Calculated properties

Task: estimate the r2SCAN+rVV10 result for Os2Ag5Cl12 [P-1].
Answer: smallest osmium–osmium separation d_min 2.22 Å, nearest-neighbour Os–Cl distance 2.28 Å and nearest-neighbour Ag–Cl distance 2.46 Å

Task: estimate the DFT (r2SCAN) result for Sr2MgF6 [P21/c].
Answer: nearest-neighbour Mg–F distance 1.94 Å and nearest-neighbour Sr–F distance 2.43 Å

Q: What does r2SCAN+U give for KFeSe2O8 [C2/m]?
A: The nearest-neighbour Se–O distance is 1.61 Å, the nearest-neighbour Fe–O distance is 1.97 Å and the nearest-neighbour K–O distance is 2.82 Å.

Q: What does r2SCAN+rVV10 give for C9H10AgNO3 [P21]?
A: The nearest-neighbour O–H distance is 0.98 Å, the nearest-neighbour N–H distance is 1.02 Å, the nearest-neighbour C–H distance is 1.09 Å, the nearest-neighbour C–O distance is 1.25 Å, the smallest carbon–carbon separation d_min is 1.39 Å and the nearest-neighbour Ag–O distance is 2.15 Å.

Q: What does DFT (r2SCAN) give for Cu3NiY2 [Pmm2]?
A: The nearest-neighbour Ni–Cu distance is 2.38 Å, the smallest copper–copper separation d_min is 2.39 Å, the nearest-neighbour Y–Ni distance is 2.92 Å and the nearest-neighbour Y–Cu distance is 2.94 Å.

Task: estimate the DFT (r2SCAN) result for Cs2NH5 [Cm].
Answer: nearest-neighbour N–H distance 1.02 Å, smallest hydrogen–hydrogen separation d_min 1.88 Å and nearest-neighbour Cs–H distance 3.05 Å

Q: What does DFT (r2SCAN) give for Sc4GeN3 [P63/mmc]?
A: The nearest-neighbour Sc–N distance is 2.18 Å and the nearest-neighbour Sc–Ge distance is 2.87 Å.

Task: estimate the DFT (r2SCAN) result for BiAg2Sc [P4/mmm].
Answer: smallest silver–silver separation d_min 2.96 Å and nearest-neighbour Sc–Bi distance 2.96 Å

Q: What does DFT (r2SCAN) give for GaSc3O [Cmcm]?
A: The nearest-neighbour Sc–O distance is 2.24 Å and the nearest-neighbour Sc–Ga distance is 2.83 Å.

Q: What does DFT (r2SCAN) give for InZn5Rh6 [Immm]?
A: The nearest-neighbour Rh–Zn distance is 2.58 Å and the nearest-neighbour Rh–In distance is 2.66 Å.

Q: What does r2SCAN+rVV10 give for TmGdRb2S4 [P-3m1]?
A: The nearest-neighbour Tm–S distance is 2.73 Å, the nearest-neighbour Gd–S distance is 2.78 Å and the nearest-neighbour Rb–S distance is 3.29 Å.

Task: estimate the r2SCAN+rVV10 result for SiAs [Cmc21].
Answer: smallest silicon–silicon separation d_min 2.33 Å and nearest-neighbour Si–As distance 2.37 Å

Task: estimate the DFT (r2SCAN) result for ZnCu4Ni [C2/m].
Answer: smallest copper–copper separation d_min 2.52 Å, nearest-neighbour Ni–Cu distance 2.52 Å and nearest-neighbour Ni–Zn distance 2.53 Å

Task: estimate the r2SCAN+U+rVV10 result for Fe3IBr7 [P1].
Answer: nearest-neighbour Fe–Br distance 2.51 Å and nearest-neighbour Fe–I distance 2.79 Å

Q: What does DFT (r2SCAN) give for Co6NiRh [Amm2]?
A: The smallest cobalt–cobalt separation d_min is 2.46 Å, the nearest-neighbour Co–Ni distance is 2.46 Å and the nearest-neighbour Co–Rh distance is 2.53 Å.

Q: What does r2SCAN+rVV10 give for Rb3LuP2S8 [P21]?
A: The nearest-neighbour P–S distance is 2.01 Å, the nearest-neighbour Lu–S distance is 2.70 Å and the nearest-neighbour Rb–S distance is 3.25 Å.

Task: estimate the r2SCAN+rVV10 result for PdK2P2S6 [Pnma].
Answer: nearest-neighbour P–S distance 1.97 Å, nearest-neighbour Pd–S distance 2.35 Å and nearest-neighbour K–S distance 3.26 Å

Q: What does r2SCAN+U+rVV10 give for Cu2AgRb2Cl6 [C2/m]?
A: The nearest-neighbour Cu–Cl distance is 2.19 Å, the nearest-neighbour Ag–Cl distance is 2.51 Å and the nearest-neighbour Rb–Cl distance is 3.31 Å.

Task: estimate the DFT (r2SCAN) result for AlHgCsF6 [Imma].
Answer: nearest-neighbour Al–F distance 1.80 Å, nearest-neighbour Hg–F distance 2.21 Å and nearest-neighbour Cs–F distance 3.03 Å

Q: What does DFT (r2SCAN) give for ZnNi3Mg2 [P63/mmc]?
A: The smallest nickel–nickel separation d_min is 2.38 Å, the nearest-neighbour Ni–Zn distance is 2.41 Å and the nearest-neighbour Mg–Ni distance is 2.78 Å.

Task: estimate the DFT (r2SCAN) result for Cr3V5 [P4/mmm].
Answer: nearest-neighbour V–Cr distance 2.51 Å

Task: estimate the r2SCAN+U+rVV10 result for RbKNiBr4 [P21/m].
Answer: nearest-neighbour Ni–Br distance 2.39 Å, nearest-neighbour K–Br distance 3.31 Å and nearest-neighbour Rb–Br distance 3.44 Å

Task: estimate the DFT (r2SCAN) result for Zn2(O2)(SeO4)2 [P21/c].
Answer: smallest oxygen–oxygen separation d_min 1.20 Å, nearest-neighbour Se–O distance 1.63 Å and nearest-neighbour Zn–O distance 1.93 Å

Q: What does r2SCAN+rVV10 give for C22H22CoN4O6 [P-1]?
A: The nearest-neighbour H–O distance is 0.98 Å, the nearest-neighbour H–C distance is 1.08 Å, the nearest-neighbour C–O distance is 1.26 Å, the nearest-neighbour N–C distance is 1.30 Å, the smallest carbon–carbon separation d_min is 1.38 Å and the nearest-neighbour Co–O distance is 2.05 Å.